According to r2SCAN meta-GGA, the asymmetric 53° grain boundary (12 -10 -2 3)/(-4 -6 10 13) in hcp Ru with interstitial O (site ranked 47 of 161 by stability with a machine-learned interatomic potential (1 = most stable), 0.77 solute atoms/nm²) has a shortest O-Ru distance of 1.98 Å, a Bader charge of the O solute of -1.02 e and a Voronoi volume of the O solute of 10.2 Å³.